Computed values

Crystal  System  Method  Remark  log10 of the probability of reaction per impinging gas molecule at 300 °C, provided the layer does not block it
reaction CO2* → CO* + O* on Ru(10-15) precovered with 8.9 CO per nm²  periodic surface cell of 1.35 square nanometres  harmonic transition-state theory on optB88-vdW//rev-vdW-DF2  the same calculation in rev-vdW-DF2 missed its lab check on clean surfaces' barriers; the layer rearranges into a higher form than its reference, and a lower one may exist; the search may have missed a lower arrangement of the layer; any barrier to entering the layer is left out  -6.5